DFT results

SiO2(101) (α-cristobalite, 4.9 single silanols/nm²), reaction O-SiH2I* + N2O → O-SiHI(OH)* + N2 (oxidant's insertion; following O-H* + SiH2I2 → O-SiH2I* + HI; the grafted Si is bonded to one O of the surface), simulation cell of area 1.63 nm² | rev-vdW-DF2//r2SCAN+rVV10 (remark: not checked against measurements) | E_a (from the adsorbed state) 1.73 eV | TS energy relative to isolated reactants 1.46 eV | ΔE‡_rev (adsorbed products → TS) 5.42 eV | overall barrier E_b (biggest climb from any state to a downstream state, up to and including desorption) 1.73 eV
amorphous TeO2, reaction Te-O + NH3 → Te-NH2 + H-O of one molecule with one Te-O bond, at one 1.99 Å bond picked as typical, with the attacked Te bonded to 4 O, and the leaving O to 2 Te at an angle of 123° to the bond | rev-vdW-DF2 on r2SCAN+rVV10 geometries (remark: barely checked against measurements; a learned potential made the glass; probably about 0.2 eV too low, to judge by coupled cluster on molecules; the attacked bond doesn't fully break) | E_TS (vs. free gas + empty glass) 1.75 eV
amorphous Ga-Zn oxide (Ga:Zn = 2:1), nearest metal to an H on metal at an O vacancy holding two H (charge +2) | HSE06 ΔSCF on r2SCAN geometries (remark: not checked against measurements; a learned potential made the glass; most sites include a lasting rearrangement of the glass) | site-to-site variation (1σ) in the Ga 2p core-level shift across the 7 sites where the atom in question is Ga 0.33 eV
the aqueous cleavage of the Si-H bond of Si(SiH3)2F-H (a cluster model of silicon) by acid hydrolysis with H3O⁺, 3 further explicit waters, etchant at 1 mol/L, associative path | r2SCAN-D4/SMD//B3LYP-D4 (remark: this method missed its lab check; probably too high, as the hydronium must stay beside the bond) | Gibbs energy of activation at 25 °C taken as the largest increase from the reactants or any preceding minimum 87.7 kJ/mol | decadic logarithm of the Eyring–Polanyi rate per bond in s⁻¹ at 25 °C with etchant at 1 mol dm⁻³ -2.6